{"compound": "MgZnGa(112̄0) surface", "space_group": "P6̄m2", "system": "10.8 Å thick film", "method": "PBEsol+D3(BJ)", "work function [eV]": 4.3}
{"compound": "ZrNi₂In₅(100) surface", "space_group": "I4/mmm", "system": "8.6 Å thick film", "method": "hybrid DFT (HSE06)", "work function [eV]": 4.3}
{"compound": "Nb₂RuAl₃(101̄0) surface", "space_group": "P6₃/mmc", "system": "4.5 Å thick film", "method": "optB88-vdW", "work function [eV]": 3.8}
{"compound": "BaAgCuSb₂", "system": "(100)-oriented film, ≈7-Å-thick layer with the outermost Cu substituted by Co, indices in the ordered crystal's lattice basis", "method": "DFT (r2SCAN)", "remark": "doubtful", "work function [eV]": 3.9}
{"compound": "ZrTiSi4", "space_group": "Pmma", "system": "(110) surface, 7.6 Å film", "method": "DFT (r2SCAN)", "work function [eV]": 4.2}
{"compound": "Ir₃ZnGa₂(110) surface", "space_group": "P4/mmm", "system": "8.5 Å thick film", "method": "hybrid DFT (HSE06)", "work function [eV]": 5.0}
{"compound": "YC", "space_group": "C2/m", "system": "(010) surface, 5.2 Å film", "method": "HSE12s", "work function [eV]": 3.2}
{"compound": "BaPb3", "space_group": "R-3m", "system": "(0001) surface, 5.7 Å film", "method": "hybrid DFT (HSE06)", "work function [eV]": 2.6}